{"formula": "O_i near the a-Al2O3/bixbyite In2O3(001) interface", "case": "7.5 Å into the bixbyite In2O3 from interface 1, bonded to 1 In + 2 O at charge +2, bonded to 4 In at charge -2", "xc": "HSE06", "remark": "one site in one model; the defect moves or rebonds away from this site; its depth differs with its charge; this method missed its lab check", "0/-2 thermodynamic transition level with respect to the VBM of bixbyite In2O3 [eV]": 2.42, "transition level below conduction band of bixbyite In2O3 (0/-2) [eV]": 0.18, "ε(0/-2) − E_VBM, a-Al2O3 [eV]": 2.52, "depth of the (0/-2) defect level below the conduction band edge of amorphous Al2O3 [eV]": 2.92}